Simulation summary

DFT-HSE06 gives VZnHgGa (space group Pmmm) a density of states within about 0.4 eV of the Fermi energy of 0.259 states/eV per atom, a G_VRH of 56.93 GPa, a polycrystalline Young's modulus (Hill) of 147.6 GPa, an E_mix (ref. VZn2Ga and VHg2Ga, both P4/mmm) of 5.287 meV/atom, a Poisson's ratio (Hill) of 0.297 and a longitudinal sound speed in the polycrystalline material of 4.392 km s⁻¹.
DFT-PBEsol gives V(Au)^{0} in AuGa6Y (space group P4/mmm) (cell size N_atoms = 32) a density of states within about 0.4 eV of the Fermi energy of 0.288 states/eV per atom.